crystal; case; theory; remark; uncorrected N-exchange energy of the interface with respect to the stoichiometric interface, N2 and O2 at 0 K [eV per N replaced]
short-circuited Pt(111)/wurtzite AlN(0001)/Pt(111) capacitor; 8 cation planes thick, fcc Pt strained to fit the film, abrupt single-domain model, with 1/3 N removed and 1/3 O added for each outermost cation at its top interface, polarized away from the top interface; PBEsol on r2SCAN+rVV10 geometries; "not checked against measurements; an electrode reconstructed; an electrode reconstructed in the reference capacitor; includes any change in the interface's reconstruction"; -3.43
short-circuited Mo(110)/wurtzite Al0.67Sc0.33N(0001)/Mo(110) capacitor; 8 cation planes thick, ordered alloy with zigzag chains of the rarer cation, bcc Mo strained to fit the film, abrupt single-domain model, with 1 N removed and 1 O added for each outermost cation at its top interface, polarized away from the top interface; RPBE on r2SCAN+rVV10 geometries; "not checked against measurements; includes any change in the interface's reconstruction"; -2.34